Computed values

monoclinic Na5Fe3F14 (P21/c) by HSE06 => computed smallest direct gap 4.67 eV
orthorhombic CaZnBr4 (Cmcm) by HSE06 => computed smallest direct gap 4.61 eV, computed band gap including spin-orbit coupling 4.53 eV
tetragonal CsBaNpO4 (I4mm) by r²SCAN+U => computed smallest direct gap 1.90 eV, computed band gap including spin-orbit coupling 1.30 eV
Rb3BaNi2F9 (P-3m1) by r²SCAN+U => computed smallest direct gap 5.40 eV
monoclinic Na2NpS3 (C2/m) by HSE06 => computed smallest direct gap 2.60 eV
monoclinic Li3Ca2NbO6 (C2/m) by HSE06 => computed smallest direct gap 5.59 eV, computed band gap including spin-orbit coupling 5.41 eV
Na3Ca2BiO6 (Fddd) by HSE06 => computed smallest direct gap 3.36 eV, computed band gap including spin-orbit coupling 3.37 eV, computed minimum vertical band gap in the presence of SOC 3.37 eV
triclinic RaSi7P10 (P1) by r2SCAN => computed smallest direct gap 1.16 eV, computed band gap including spin-orbit coupling 1.07 eV
triclinic RbTiBr3 (P-1) by HSE06 => computed smallest direct gap 2.72 eV
monoclinic Ba2Ni3Fe8Sb2O22 (C2/m) by HSE06 => computed smallest direct gap 2.04 eV, computed band gap including spin-orbit coupling 1.49 eV
monoclinic ordered K0.5Na0.5FeCl4 (C2/m) by HSE06 => computed smallest direct gap 3.71 eV
monoclinic Tl3CeY2S6 (C2/m) by HSE06 => computed smallest direct gap 2.66 eV
orthorhombic Fe2WO6 (Pnnm) by HSE06 => computed smallest direct gap 3.18 eV, computed band gap including spin-orbit coupling 3.16 eV
monoclinic RbBiP2S6 (P21) by HSE06 => computed smallest direct gap 3.21 eV, computed band gap including spin-orbit coupling 2.40 eV, computed minimum vertical band gap in the presence of SOC 2.52 eV
monoclinic Ba2LaPaAs4 (P2/m) by HSE06 => computed smallest direct gap 0.60 eV, computed band gap including spin-orbit coupling 0.44 eV, computed minimum vertical band gap in the presence of SOC 0.50 eV
rhombohedral Ag3Sc3ZrTe8 (R-3m) by HSE06 => computed smallest direct gap 0.91 eV, computed band gap including spin-orbit coupling 0.31 eV, computed minimum vertical band gap in the presence of SOC 0.59 eV
monoclinic Ag2NiF8 (P21/c) by r²SCAN+U => computed smallest direct gap 1.33 eV
triclinic CsSrMnI6 (P1) by HSE06 => computed smallest direct gap 2.04 eV, computed band gap including spin-orbit coupling 1.92 eV
rhombohedral NaMn(CN)3 (R-3) by r2SCAN => computed smallest direct gap 0.61 eV
C18H16N2S4 (P21/c) by r²SCAN+rVV10 => computed smallest direct gap 3.44 eV
Na3MnH8 (I-42m) by HSE06 => computed smallest direct gap 3.81 eV, computed band gap including spin-orbit coupling 3.43 eV
triclinic RbBr6Cl (P1) by r²SCAN+rVV10 => computed smallest direct gap 2.13 eV
triclinic C10H12N2O8S2 (P-1) by HSE06 => computed smallest direct gap 5.12 eV, computed band gap including spin-orbit coupling 5.06 eV
monoclinic Rb2LaPrO4 (P2/m) by r2SCAN (remark: 4f levels left out) => computed smallest direct gap 3.70 eV
tetragonal Ba2ZrVO6 (I4/mmm) by HSE06 => computed smallest direct gap 2.26 eV
monoclinic CaVCl4 (C2/m) by HSE06 => computed smallest direct gap 4.11 eV
AgHg(SO4)2 (C2/m) by HSE06 => computed smallest direct gap 1.78 eV, computed band gap including spin-orbit coupling 1.67 eV
hexagonal EuSnSi3O9 (P-6c2) by r2SCAN => computed smallest direct gap 0.17 eV, computed band gap including spin-orbit coupling 0.00 eV
EuMg2Sb2 (P-3m1) by HSE06 => computed smallest direct gap 1.75 eV
rhombohedral KYbAsO4 (R-3) by HSE06 => computed smallest direct gap 1.27 eV, computed band gap including spin-orbit coupling 0.73 eV, computed minimum vertical band gap in the presence of SOC 0.73 eV
triclinic C20H15Br2NO (P-1) by HSE06 => computed smallest direct gap 3.23 eV, computed band gap including spin-orbit coupling 3.16 eV
BaV2O6 (C2/m) by HSE06 => computed smallest direct gap 4.55 eV, computed band gap including spin-orbit coupling 4.53 eV